First-principles data

r2SCAN+rVV10 gives MnSr2O3 (space group Immm) a formation energy per atom of -2.7 eV per atom.
HSE06 gives GaY4As5 (space group Imm2) a calculated energy gap of 1.9 eV.